First-principles data

Q: What does PBEsol+DMFT give for cubic Cr5 Cu1 Se8 (space group F-43m) (-1.2% biaxial strain parallel to (001))?
A: The maximum PM-phase persistent d-shell moment is 3.901 μ_B and the largest instantaneous d-shell magnetic moment is 4.057 μ_B.

Task: estimate the PBEsol+DMFT result for LaFe2Ge (space group P63/mmc).
Answer: maximum PM-phase persistent d-shell moment 1.356 μ_B, largest instantaneous d-shell magnetic moment 2.123 μ_B and quasiparticle mass enhancement 3.308